{"compound": "α-cristobalite SiO2(101) with 4.9 single silanols per nm²", "system": "band of the Si-O stretch of O bonded to Mo and Si (mixed with the Mo-O stretch of O bonded to Mo and Si; one mode per cell) at the reacting site after the step O-MoCl4* + BEt3 → O-MoEtCl3* + BEt2Cl (earlier: MoCl5 binds at O-H and loses Cl as HCl), 1.6 nm² cell", "method": "r²SCAN+rVV10", "remark": "such values missed their lab check in r2SCAN+rVV10; the product may have lower forms", "ω_harm [cm^-1]": 1002, "harmonic vibrational frequency upon H-to-D isotopic substitution [cm^-1]": 1006}